IrO2 in P4_2/mnm, He diffusing interstitially, highest saddle point along the three-dimensional migration path, He adjacent to 4 O and 3 Ir | r2SCAN | shortest He-O interatomic distance 1.81 angstrom | shortest He-Ir interatomic distance 2.00 angstrom | separation of the helium atom from the closest ideal He-neighboring oxygen lattice site 1.73 angstrom | site-to-site distance d for the He jump 3.19 angstrom